Q: What does rev-vdW-DF2 give for SiCl₂SiCl₃/C54-TiSi₂(111) (Si-terminated, Si precoverage 8.8 nm⁻²) (simulation cell of 1.36 nm² in the surface plane)?
A: The shortest silicon-silicon bond from adsorbate to surface is 2.34 Å, the longest chlorine-silicon bond length in the adsorbate is 2.07 Å and the d_Si–Si of the adsorbed species is 2.35 Å.

Task: estimate the r2SCAN+rVV10 result for the reaction O-SiPh(OMe)2* + H2O + H2O → O-SiPh(OH)(OMe)* + MeOH + H2O (co-reactant's ligand exchange; following O-H* + SiPh(OMe)3 → O-SiPh(OMe)2* + MeOH; the grafted Si is bonded to one O of the surface) on α-cristobalite SiO₂(101) with 4.9 Q3 silanols (single Si-OH) per nm² (1.63 nm² slab cell).
Answer: ΔZPE‡ (transition state minus adsorbed state) 0.01 eV, zero-point vibrational energy (ZPVE) correction to the TS energy, relative to the separated reactants 0.22 eV, zero-point correction to the co-adsorption energy of both molecules before reaction 0.21 eV and ZPE contribution to the overall reaction energy, with reactants and products both at infinite separation 0.05 eV

Task: estimate the r2SCAN+rVV10 result for AlN(10-10), with one NH2 on each top Al and one H on each top N, after adsorbing 2.2 HF per nm² (0.93 nm² cell).
Answer: average Bader charge, before surface modification, on surface N atoms that receive 1 added H -1.55 e and ⟨q_Bader⟩ after modification, surface N coordinated by 1 added H -1.13 e

Q: What does ωB97M-V/SMD//B3LYP-D4 with no outer waters give for the aqueous equilibrium [Al(H2O)6]³⁺ + C2H6O2 ⇌ [Al(C2H6O2)(H2O)5]³⁺ + H2O (ligand, in any protonation state: ethylene glycol) (remark: this method missed its lab check; the method's mean absolute error on like measurements is 8.1 log units)?
A: The lg K for complex formation at 25 °C is 1.1 and the standard molar Gibbs energy of reaction at 25 °C is -6.0 kJ/mol.

Q: What does r2SCAN give for a Zn atom (bonded to 4 O; to 5 O without the defect; 3.89 Å from the defect) at an O vacancy holding two H (charge +2; as one H on metal and a hydroxyl; the missing O was bonded to 2 In and 1 Zn; nearest metals In at 2.0 Å, In at 2.1 Å, Zn at 2.3 Å, In at 3.2 Å and Zn at 3.3 Å) in In-Ga-Zn oxide (amorphous, 5:1:3 metal atomic ratio) (remark: not checked against measurements; a learned potential made the glass; without the cell's charged background, about 0.2 eV higher per unit of positive charge; with the core hole its sign may differ)?
A: The Zn 1s binding energy shift in the initial-state approximation, relative to the Zn mean in the pristine film is -0.03 eV and the Zn 1s BE shift (initial state only, same atom, defective minus pristine) is 0.08 eV.

Task: estimate the r2SCAN-D4//ωB97X-D3(BJ) result for the gas-phase dissociation Rh(MeCp)2 → Rh(MeCp) + MeCp (remark: not checked against measurements).
Answer: dissociation energy at 0 K 3.85 eV

Task: estimate the RPBE//r2SCAN+rVV10 result for the reaction Zn* + pyridine(g) → Zn(py)* (py = pyridine) at a top Zn atom (originally bonded to 4 F and 1 O) on fluorinated wurtzite ZnO(10-10), with 11.9 F per nm² (1.34 nm² cell) (remark: not checked against measurements; a state may be metastable; the surface is metastable, as it has a lower form).
Answer: energy of reaction for ligand uptake 0.23 eV

Q: What does PBEsol give for perovskite SrTiO3 ((001) film clamped to the lattice of LaNiO3, space group I4cm) (remark: not checked against measurements)?
A: The calculated band gap is 2.23 eV.

Q: What does ωB97M-V/C-PCM//B3LYP-D4 with no outer waters and a literature proton hydration energy give for the proton dissociation step [MoO(H₂O)₅]^2+ <=> [Mo(OH)₃(H₂O)₃]^+ + H^+ in water (remark: the same calculation in ωB97M-V/SMD missed its lab check)?
A: The pKa (25 °C) is -3.1.

Task: estimate the B2GP-PLYP-D3(BJ)//ωB97X-D3(BJ) result for the gas-phase dissociative ionization e⁻ + AlMe(tBu) → Al(tBu) + CH3⁺ + 2 e⁻ (remark: not checked against measurements).
Answer: E_th (thermochemical, 0 K) 11.64 eV

Task: estimate the r2SCAN+rVV10 result for one Cu atom on free-standing graphene with a divacancy whose 4 rim atoms are replaced by N and O in turn (at the transition state for passing through).
Answer: normal distance to the central plane of the 2D layer 0.00 Å, Cu Bader charge 0.79 e, Hirshfeld moment on Cu 0.00 μB, total spin magnetic moment 0 μB, nearest-neighbor Cu–N distance 1.88 Å and nearest-neighbor Cu–O distance 2.05 Å

Task: estimate the rev-vdW-DF2//r2SCAN+rVV10 result for the etch step (*Si)3SiF + H2O(g) + H2O(g) → (*Si)3Si(OH) + HF(g) + H2O(g) (H2O replacing F, with a second H2O as the proton's relay) on Si(111), with one F on each top Si atom (1.15 nm² cell) (remark: r2SCAN+rVV10 missed its lab check on barriers).
Answer: intrinsic barrier from the adsorbed state 0.31 eV, transition-state energy relative to the separated reactants -0.43 eV, reverse reaction barrier with the products still adsorbed 0.12 eV and overall barrier height with desorption, max(E_j − E_i) for state j after state i 0.99 eV

Task: estimate the ωB97X-D3(BJ) result for the reactant complex in the gas-phase reaction of MoOF₄ with HOSiH₂OSiH₂OH to give Mo(OSiH₂OSiH₂OH)(OH)F₄ (singlet; second reactant: a molecular model of a pair of neighbouring silanols; surface modeled: silica).
Answer: S − S(separated reactants) at 298 K and 1 bar -177.7 J/(mol K) and Hirshfeld charge of the first reactant fragment -0.07 e

Task: estimate the HSE06 ΔSCF on r2SCAN+rVV10 geometries result for an In atom (bonded to 3 C) of gaseous triethylindium (InEt3) (one molecule in free space) (remark: its lab check passed, but lacked some of these elements; its calibration, in a metal, may not carry over).
Answer: In 3d5/2 binding energy (referenced to the vacuum level, calibrated to one measured line) 450.14 eV

Task: estimate the HSE06 result for a Si dangling bond (backed by two N and one O) with added H near the interface of Si4O5N2 on Si(001) (4.1 Å from interface 1 on the amorphous Si₄O₅N₂ side) (remark: one site in one model; a lower structure may be missing; not checked against measurements).
Answer: hydrogen binding energy (positive when bound, relative to the free atom) for a charge-conserving reaction at q = 0 2.96 eV, E_bind (isolated H atom reference, E_F = E_VBM(Si), > 0 if bound) 2.96 eV, E_bind (isolated H atom reference, E_F = E_V + E_g/2 of Si, > 0 if bound) 2.96 eV and binding energy referenced to a single H atom in vacuum (n-type limit with E_F at the Si CBM, positive for exothermic binding) 2.96 eV

Task: estimate the optB88-vdW//r2SCAN+rVV10 result for bis(tert-butylimido)bis(dimethylamido)molybdenum adsorbed on a full inhibitor layer of trimethoxy(propyl)silane (bound by Si(nPr)(OMe)3 → SiC5H13O2* + CH2O* + ½ H2; 2.0 per nm²) on pristine Mo(110) (lateral cell area: 1.54 nm²) (remark: not checked against measurements).
Answer: adsorption energy for molecular (undissociated) adsorption, negative if favorable -1.16 eV